DFT results

Calculations on Mg2HfIn3 (P4/mmm, no. 123) with DFT (r2SCAN) yield a magnetization M of 0.00 μB per atom.

Calculations on CaW5B18 (P3m1) with DFT (r2SCAN) yield a magnetization M of 0.00 μB per atom.

Calculations on AgCd2AlS4 (I-42m) with r2SCAN+rVV10 yield a magnetization M of 0.00 μB per atom.

With r2SCANh, we obtain for ordered Ba0.5Sr0.5Hf0.0625Ti0.9375O3 (I4mm, no. 107) a magnetization M of 0.00 μB per atom.

With hybrid DFT (HSE06), we obtain for ordered BaGe0.875Si0.125O3 (P1, no. 1) a magnetization M of 0.00 μB per atom.

With DFT (r2SCAN), we obtain for 211 MAX phase Hf2AlC a magnetization M of 0.00 μB per atom.

Calculations on TlAg16Al8B7S32 (I-4) with B3LYP yield a magnetization M of 0.00 μB per atom.

Calculations on MgZnSnO4 (P4322) with DFT (r2SCAN) yield a magnetization M of 0.00 μB per atom.

With r2SCAN+D4, we obtain for PtBi2 (P31m, no. 157) a magnetization M of 0.00 μB per atom.

Calculations on Sc3InO (Pm-3m, no. 221) with DFT (r2SCAN) yield a magnetization M of 0.00 μB per atom.

Calculations on PdIn16Nb15O48 (P1, no. 1) with r2SCAN+rVV10 yield a magnetization M of 0.00 μB per atom.

Calculations on V5C2 (C2/c, no. 15) with DFT (r2SCAN) yield a magnetization M of 0.00 μB per atom.

With DFT (r2SCAN), we obtain for Ba8Sr7MoO4(O2)14 (P1, no. 1) a magnetization M of 0.00 μB per atom.

Calculations on BaLaCuTe3 (Pnma, no. 62) with r2SCAN+rVV10 yield a magnetization M of 0.00 μB per atom.

Calculations on Cs24Pr8GaSb15O48 (P3m1, no. 156) with DFT (r2SCAN) (remark: 4f moments left out) yield a magnetization M of 0.00 μB per atom.

Calculations on Al27BiP26 (F-43m, no. 216) with B3LYP yield a magnetization M of 0.00 μB per atom.